Relaxed structures from a DFT study of Si on Al's site at the perfect basal screw dislocation in AlN (P63mc)

They can include metastable forms and reference structures, such as a clean host or a free molecule. Learned potentials proposed many of the starting structures, and made any amorphous part.

The defect in the dipole's cell (Al287N288Si, net moment 1 μB), relaxed in r2SCAN:
576
Lattice="16.2484 -14.9327 1.5532 16.1962 14.9327 -1.5536 0 0 12.4276" pbc="T T T"
N 22.729 7.187 -0.68
Al 10.13 7.765 -0.597
Al 20.93 7.772 -0.486
N 20.938 9.668 -0.463
Al 11.928 10.25 -0.452
N 20.943 4.716 -0.369
Al 11.942 5.283 -0.383
N 11.927 7.179 -0.437
N 17.327 7.181 -0.368
Al 15.532 7.769 -0.36
N 15.533 9.664 -0.364
Al 17.327 10.254 -0.36
N 15.539 4.69 -0.275
Al 17.33 5.285 -0.287
N 17.323 12.15 -0.293
Al 15.529 12.74 -0.269
N 11.926 2.191 -0.157
Al 20.919 2.823 -0.165
N 17.317 2.2 -0.102
Al 15.529 2.792 -0.121
N 15.558 -0.295 0.129
Al 17.344 0.302 0.114
N 20.968 -0.278 0.222
Al 11.957 0.29 0.164
N 3.773 2.199 0.18
N 25.43 2.232 0.185
Al 29.053 2.795 0.168
N 17.351 -2.782 0.301
Al 15.559 -2.192 0.273
N 11.963 -2.794 0.359
Al 20.961 -2.187 0.407
N 10.198 -0.307 0.353
Al 22.74 0.347 0.376
Al 10.177 -2.192 0.501
Al 7.442 2.789 0.518
N 10.166 -5.262 0.615
Al 22.758 -4.672 0.635
N 22.747 -2.773 0.615
N 7.44 4.684 0.583
Al 25.493 5.304 0.56
N 26.382 -5.269 0.931
Al 6.535 -4.671 0.922
Si 23.851 2.881 0.851
N 23.695 4.676 0.867
N 9.214 7.171 0.941
Al 23.646 7.767 0.854
N 6.523 -2.774 0.955
Al 9.225 5.272 0.955
Al 26.384 -2.177 1.05
N 20.023 7.185 1.085
Al 12.835 7.767 1.122
N 12.837 9.66 1.106
Al 20.027 10.249 1.11
N 28.173 -2.787 1.193
Al 4.731 -2.201 1.167
N 26.389 -0.277 1.186
N 9.177 2.187 1.24
N 12.847 4.688 1.198
Al 20.021 5.293 1.186
N 14.631 7.178 1.194
Al 18.227 7.77 1.177
N 18.231 9.665 1.185
Al 14.63 10.251 1.19
Al 6.48 0.323 1.299
N 18.23 4.698 1.274
Al 14.638 5.282 1.262
N 14.629 12.147 1.267
Al 18.226 12.737 1.268
N 4.719 -0.304 1.368
N 31.775 -0.296 1.427
Al 28.16 0.3 1.387
N 14.624 2.196 1.448
N 19.986 2.202 1.404
Al 12.837 2.793 1.382
Al 18.21 2.797 1.43
Al 1.117 0.299 1.454
N 14.646 -12.736 1.662
Al 18.241 -12.137 1.693
N 12.872 -0.301 1.733
N 18.246 -0.296 1.692
Al 14.651 0.296 1.664
Al 20.031 0.309 1.727
N 28.116 2.201 1.7
N 18.257 -10.238 1.837
Al 14.668 -9.652 1.844
N 14.659 -2.787 1.841
Al 18.253 -2.195 1.848
Al 4.682 2.805 1.776
N 12.874 -10.242 1.9
Al 20.049 -9.642 1.928
N 14.66 -7.756 1.911
Al 18.254 -7.165 1.933
N 18.255 -5.271 1.926
Al 14.661 -4.682 1.918
N 20.041 -2.796 1.946
Al 12.867 -2.196 1.885
Al 9.222 0.274 1.899
N 6.435 2.175 1.937
Al 26.315 2.796 1.894
N 20.049 -7.75 2.02
Al 12.867 -7.165 1.981
N 12.867 -5.273 1.996
Al 20.051 -4.687 2.001
N 23.704 -0.307 2.017
N 9.248 -7.747 2.15
N 9.237 -2.778 2.099
N 26.369 4.688 2.086
Al 6.505 5.269 2.126
Al 23.669 -7.17 2.24
N 23.675 -5.268 2.212
Al 9.25 -4.677 2.186
Al 23.669 -2.196 2.189
N 7.455 -5.267 2.45
N 22.737 7.136 2.422
Al 25.469 -4.679 2.47
Al 7.455 -2.189 2.497
Al 22.732 5.226 2.511
Al 10.131 7.761 2.51
N 25.458 -2.78 2.56
N 10.156 4.683 2.555
Al 20.941 7.754 2.619
N 20.943 9.655 2.643
N 3.822 -2.787 2.721
N 7.5 -0.295 2.707
N 20.931 4.691 2.733
Al 11.943 5.283 2.724
N 11.929 7.178 2.67
N 17.326 7.181 2.739
Al 15.531 7.768 2.747
N 15.534 9.662 2.742
Al 11.933 10.241 2.655
Al 17.328 10.252 2.747
Al 29.083 -2.195 2.773
Al 25.415 0.273 2.783
Al 10.152 2.797 2.781
N 15.536 4.69 2.831
Al 17.327 5.285 2.82
N 17.324 12.148 2.813
Al 15.531 12.738 2.837
N 29.085 -0.297 2.919
N 22.508 2.063 2.939
N 2.025 -0.297 2.981
Al 3.806 0.308 2.97
Al 30.867 0.295 2.997
N 11.926 2.191 2.95
N 17.307 2.197 3.006
Al 15.523 2.792 2.986
Al 20.861 2.785 2.953
N 17.34 -12.736 3.222
Al 15.552 -12.142 3.231
N 15.552 -0.297 3.236
Al 17.338 0.298 3.22
N 20.898 -0.351 3.329
Al 11.957 0.289 3.271
N 3.774 2.198 3.286
Al 29.048 2.789 3.269
N 15.564 -10.245 3.382
Al 17.355 -9.649 3.398
N 17.349 -2.787 3.407
Al 15.557 -2.194 3.38
Al 22.659 0.283 3.439
N 20.957 -10.23 3.481
Al 11.969 -9.655 3.483
N 11.955 -7.757 3.538
N 17.353 -7.755 3.477
Al 15.559 -7.166 3.467
N 15.56 -5.272 3.472
Al 17.354 -4.682 3.471
N 11.962 -2.797 3.466
Al 20.937 -2.225 3.513
N 10.198 -0.309 3.46
N 25.418 2.155 3.469
Al 20.958 -7.168 3.592
N 20.961 -5.272 3.575
Al 11.961 -4.688 3.557
Al 10.175 -2.194 3.608
Al 7.442 2.788 3.625
Al 10.162 -7.167 3.698
N 10.164 -5.271 3.723
Al 22.756 -4.681 3.744
N 22.738 -2.785 3.727
N 7.44 4.684 3.69
Al 25.448 5.265 3.695
N 22.753 -7.764 3.768
N 26.384 -5.274 4.039
Al 6.536 -4.675 4.029
N 9.215 7.17 4.049
Al 23.644 7.747 3.959
N 6.523 -2.777 4.061
Al 23.656 2.756 4.124
N 23.668 4.664 4.051
Al 9.225 5.271 4.062
Al 26.395 -2.205 4.16
N 20.025 7.179 4.192
Al 12.837 7.764 4.231
N 12.84 9.656 4.215
Al 20.029 10.245 4.214
N 28.185 -2.801 4.3
Al 4.732 -2.201 4.274
N 26.419 -0.327 4.304
N 9.178 2.187 4.346
N 12.846 4.687 4.305
Al 20.023 5.284 4.29
N 14.632 7.177 4.302
Al 18.23 7.767 4.283
N 18.232 9.662 4.291
Al 14.633 10.248 4.297
Al 6.481 0.323 4.406
N 18.227 4.696 4.382
Al 14.638 5.281 4.37
N 14.634 12.143 4.375
Al 18.227 12.735 4.375
N 4.72 -0.305 4.474
N 31.778 -0.297 4.531
Al 28.174 0.285 4.494
N 19.945 2.188 4.539
Al 12.836 2.793 4.49
Al 18.19 2.796 4.548
Al 1.119 0.298 4.559
N 14.622 2.196 4.558
N 14.644 -12.737 4.764
Al 18.241 -12.137 4.799
N 12.87 -0.302 4.84
N 18.228 -0.305 4.805
Al 14.649 0.295 4.772
Al 20.009 0.297 4.825
N 28.156 2.188 4.817
N 18.257 -10.238 4.944
N 14.658 -2.789 4.949
Al 4.683 2.805 4.883
N 12.871 -10.248 5.009
Al 14.663 -9.654 4.95
Al 20.048 -9.643 5.035
N 14.658 -7.758 5.019
Al 18.253 -7.166 5.04
N 18.253 -5.273 5.034
Al 14.659 -4.683 5.024
Al 12.866 -2.197 4.992
Al 18.246 -2.2 4.958
Al 9.222 0.274 5.006
N 6.436 2.174 5.043
Al 26.379 2.791 4.992
N 20.048 -7.75 5.128
Al 12.864 -7.168 5.086
N 12.866 -5.276 5.102
Al 20.049 -4.69 5.115
N 20.034 -2.799 5.069
N 23.718 -0.313 5.104
N 9.237 -2.781 5.205
N 26.382 4.682 5.201
Al 6.506 5.269 5.233
N 9.244 -7.765 5.263
Al 23.669 -7.173 5.348
N 23.675 -5.273 5.321
Al 9.247 -4.682 5.293
Al 23.675 -2.2 5.292
N 22.73 7.159 5.54
N 7.454 -5.279 5.553
Al 25.469 -4.687 5.579
Al 7.455 -2.19 5.603
Al 22.731 5.253 5.623
Al 10.132 7.76 5.619
N 25.46 -2.792 5.669
N 10.156 4.683 5.663
Al 20.936 7.759 5.727
N 3.823 -2.79 5.826
N 7.501 -0.296 5.813
N 20.934 4.695 5.842
Al 11.943 5.282 5.832
N 11.929 7.177 5.778
N 17.328 7.18 5.847
N 20.94 9.658 5.75
Al 11.934 10.24 5.762
Al 29.089 -2.201 5.88
Al 25.442 0.273 5.854
N 22.652 2.163 5.901
Al 10.152 2.797 5.889
N 15.536 4.69 5.94
Al 17.328 5.285 5.928
Al 15.532 7.767 5.854
N 15.535 9.661 5.85
Al 17.329 10.251 5.853
N 17.326 12.147 5.921
Al 15.533 12.736 5.944
N 29.098 -0.306 6.028
Al 20.903 2.79 6.019
N 2.026 -0.298 6.087
Al 3.807 0.307 6.077
Al 30.876 0.293 6.104
N 11.926 2.191 6.059
N 17.3 2.197 6.125
Al 15.519 2.792 6.098
N 17.342 -12.736 6.327
Al 15.554 -12.143 6.334
N 15.549 -0.298 6.346
Al 17.333 0.298 6.33
N 20.936 -0.31 6.426
Al 11.957 0.289 6.378
N 3.775 2.198 6.393
Al 29.072 2.792 6.374
N 15.565 -10.245 6.487
Al 17.356 -9.649 6.504
N 17.346 -2.786 6.519
Al 15.555 -2.194 6.488
Al 22.699 0.324 6.504
N 25.41 2.186 6.53
N 20.957 -10.23 6.588
Al 11.971 -9.65 6.59
N 11.957 -7.754 6.646
N 17.353 -7.754 6.585
Al 15.559 -7.165 6.573
N 15.559 -5.272 6.579
Al 17.353 -4.681 6.58
N 11.962 -2.797 6.573
Al 20.951 -2.205 6.616
N 10.198 -0.309 6.566
Al 20.96 -7.168 6.7
N 20.963 -5.272 6.685
Al 11.961 -4.689 6.662
Al 10.175 -2.194 6.714
Al 7.442 2.789 6.733
Al 10.16 -7.169 6.8
N 10.164 -5.271 6.829
N 22.743 -2.781 6.832
N 7.44 4.684 6.797
Al 25.454 5.278 6.797
N 22.753 -7.765 6.876
Al 22.757 -4.678 6.85
N 26.386 -5.277 7.148
Al 6.536 -4.679 7.133
Al 23.646 7.762 7.067
N 6.523 -2.779 7.167
N 23.672 4.688 7.173
Al 9.225 5.272 7.17
N 9.215 7.171 7.157
Al 26.398 -2.2 7.259
Al 23.681 2.789 7.262
N 20.024 7.181 7.3
Al 12.837 7.765 7.338
N 12.839 9.657 7.324
Al 20.027 10.249 7.321
N 28.185 -2.801 7.406
Al 4.732 -2.203 7.379
N 26.425 -0.313 7.397
N 12.847 4.688 7.414
Al 20.025 5.286 7.394
N 14.632 7.177 7.41
Al 18.229 7.768 7.391
N 18.231 9.663 7.399
Al 14.633 10.249 7.404
Al 6.48 0.323 7.513
N 9.177 2.186 7.454
N 18.233 4.694 7.489
Al 14.639 5.281 7.478
N 14.633 12.144 7.482
Al 18.226 12.737 7.482
N 4.72 -0.305 7.581
N 31.782 -0.298 7.64
Al 28.184 0.286 7.593
N 19.993 2.198 7.626
Al 12.837 2.793 7.6
Al 18.215 2.794 7.645
Al 1.122 0.298 7.667
N 14.623 2.196 7.67
N 14.66 -12.739 7.873
Al 18.243 -12.136 7.904
N 12.87 -0.301 7.948
N 18.244 -0.297 7.908
Al 14.649 0.296 7.881
Al 20.027 0.307 7.928
N 28.164 2.19 7.913
N 18.259 -10.238 8.05
Al 4.682 2.806 7.99
N 12.88 -10.244 8.114
Al 14.67 -9.651 8.056
Al 20.05 -9.641 8.142
N 14.66 -7.755 8.126
Al 18.255 -7.162 8.146
N 18.257 -5.267 8.141
Al 14.66 -4.681 8.131
N 14.658 -2.787 8.058
Al 12.866 -2.197 8.099
Al 18.252 -2.195 8.063
Al 9.222 0.273 8.113
Al 26.395 2.807 8.059
N 20.05 -7.748 8.236
Al 12.867 -7.164 8.191
N 12.867 -5.273 8.209
Al 20.053 -4.68 8.22
N 20.043 -2.785 8.172
N 23.726 -0.296 8.202
N 6.435 2.174 8.151
N 9.238 -2.778 8.312
N 26.392 4.693 8.3
Al 6.505 5.271 8.34
N 9.245 -7.756 8.369
N 23.676 -5.267 8.428
Al 9.249 -4.677 8.398
Al 23.679 -2.19 8.391
Al 23.669 -7.169 8.456
N 22.729 7.177 8.649
N 7.456 -5.268 8.662
Al 25.471 -4.682 8.684
Al 7.455 -2.19 8.709
Al 22.731 5.28 8.723
Al 10.131 7.765 8.726
N 25.462 -2.783 8.77
N 10.156 4.683 8.77
Al 20.933 7.768 8.834
N 3.822 -2.787 8.933
N 7.501 -0.296 8.92
Al 25.452 0.279 8.94
Al 11.942 5.283 8.939
N 11.928 7.179 8.885
N 20.939 9.665 8.858
Al 11.933 10.245 8.869
Al 29.089 -2.2 8.985
N 22.659 2.168 8.976
Al 10.151 2.797 8.996
N 15.54 4.689 9.047
N 20.939 4.707 8.953
Al 17.332 5.283 9.035
N 17.328 7.179 8.954
Al 15.532 7.768 8.962
N 15.534 9.663 8.958
Al 17.328 10.253 8.961
N 17.323 12.149 9.028
N 29.099 -0.304 9.133
Al 20.911 2.806 9.126
Al 15.53 12.738 9.052
N 2.025 -0.297 9.196
Al 3.807 0.308 9.184
Al 30.878 0.293 9.21
N 11.925 2.191 9.166
N 17.324 2.199 9.228
Al 15.533 2.791 9.204
N 17.348 -12.737 9.434
Al 15.563 -12.141 9.441
Al 17.345 0.301 9.436
N 15.558 -0.294 9.452
N 20.944 -0.3 9.532
Al 11.957 0.29 9.486
N 3.774 2.198 9.501
Al 29.082 2.796 9.473
N 15.57 -10.243 9.593
Al 17.36 -9.646 9.611
N 17.352 -2.78 9.625
Al 15.559 -2.192 9.595
Al 22.708 0.319 9.612
N 25.42 2.203 9.587
N 20.957 -10.23 9.695
Al 11.981 -9.642 9.692
N 17.356 -7.751 9.691
Al 15.562 -7.162 9.68
N 15.562 -5.268 9.686
Al 17.357 -4.676 9.687
N 11.963 -2.794 9.68
Al 20.955 -2.196 9.723
N 10.198 -0.307 9.674
N 11.96 -7.748 9.752
Al 20.961 -7.162 9.807
N 20.966 -5.263 9.791
Al 11.963 -4.684 9.769
Al 10.176 -2.192 9.821
Al 7.442 2.789 9.839
Al 10.164 -7.159 9.903
N 10.166 -5.264 9.935
N 22.75 -2.764 9.938
N 7.44 4.684 9.904
Al 25.463 5.298 9.889
N 22.753 -7.762 9.983
Al 22.761 -4.667 9.958
Al 6.535 -4.671 10.24
Al 23.648 7.778 10.171
N 26.384 -5.269 10.255
N 6.523 -2.774 10.274
Al 23.714 2.816 10.307
N 23.68 4.701 10.258
Al 9.225 5.273 10.276
N 9.214 7.172 10.263
Al 26.395 -2.195 10.362
N 20.023 7.186 10.407
Al 12.835 7.768 10.445
N 12.837 9.661 10.431
Al 20.026 10.253 10.428
N 28.183 -2.795 10.512
Al 4.731 -2.2 10.486
N 26.42 -0.304 10.491
N 12.848 4.688 10.519
Al 20.022 5.294 10.503
N 14.631 7.178 10.516
Al 18.227 7.771 10.497
N 18.231 9.666 10.506
Al 14.631 10.251 10.512
Al 6.48 0.324 10.62
N 9.176 2.187 10.561
N 18.236 4.694 10.597
Al 14.639 5.282 10.583
N 14.628 12.147 10.59
Al 18.225 12.738 10.589
N 4.719 -0.304 10.689
Al 28.185 0.289 10.696
N 20.028 2.206 10.742
Al 12.839 2.793 10.704
N 31.776 -0.296 10.75
Al 1.118 0.299 10.775
N 14.626 2.197 10.771
Al 18.231 2.794 10.756
N 14.665 -12.739 10.977
Al 18.243 -12.136 11.014
N 18.257 -0.29 11.017
Al 14.652 0.297 10.986
Al 20.043 0.311 11.045
N 28.175 2.192 11.007
N 12.873 -0.3 11.054
Al 4.682 2.806 11.097
Al 26.427 2.825 11.111
N 12.885 -10.241 11.216
N 18.258 -10.238 11.158
Al 14.675 -9.648 11.162
Al 20.049 -9.641 11.248
N 14.662 -7.753 11.232
N 18.26 -5.264 11.248
Al 14.662 -4.679 11.238
N 14.66 -2.785 11.163
Al 12.867 -2.195 11.206
Al 18.256 -2.19 11.171
Al 9.222 0.274 11.22
N 20.05 -7.748 11.341
Al 12.87 -7.159 11.297
Al 18.257 -7.16 11.253
N 12.869 -5.269 11.315
Al 20.056 -4.674 11.328
N 20.049 -2.775 11.279
N 23.709 -0.259 11.331
N 6.435 2.175 11.258
N 9.239 -2.774 11.418
N 26.4 4.704 11.387
Al 6.505 5.27 11.446
N 9.247 -7.743 11.472
N 23.677 -5.265 11.533
Al 9.251 -4.672 11.504
Al 23.672 -2.168 11.507
Al 23.669 -7.168 11.562
N 7.457 -5.258 11.769
Al 25.468 -4.671 11.791
Al 7.455 -2.188 11.817
Al 22.722 5.3 11.795
N 25.457 -2.766 11.877
N 10.156 4.683 11.876
N 3.821 -2.784 12.04
N 7.5 -0.295 12.027
Al 25.454 0.28 12.034
Al 29.082 -2.194 12.095
N 22.724 2.25 12.123
Al 10.152 2.797 12.102
N 29.083 -0.297 12.246
N 2.024 -0.296 12.303
Al 3.806 0.308 12.291
Al 30.866 0.296 12.321
N 17.343 -12.736 12.543
Al 15.555 -12.142 12.554
N 15.566 -10.244 12.703
Al 17.358 -9.648 12.718
N 20.957 -10.229 12.802
Al 11.99 -9.636 12.795
N 17.355 -7.753 12.797
Al 15.561 -7.163 12.788
N 15.561 -5.269 12.792
Al 17.356 -4.677 12.793
N 11.962 -7.744 12.857
Al 20.96 -7.167 12.912
N 20.966 -5.271 12.894
Al 11.964 -4.685 12.877
Al 10.167 -7.154 13.009
N 22.754 -7.763 13.088
